Simulation summary

formula	theory	remark	Δ$_{r}$E for separately adsorbed species [eV]
reaction Mo((CH3)3CN)2(CH3)Cl* + H* → Mo((CH3)3CN)2Cl* + CH4* on Mo(110)	rev-vdW-DF2	this method puts whole depositions too far uphill; a ligand is bound by another atom than usual	0.52
CNH* → NH* + C* on Si-terminated TaSi$_{2}$(10$\bar{1}$2)	optB88-vdW//rev-vdW-DF2	not checked against measurements; the surface itself rearranges	-0.63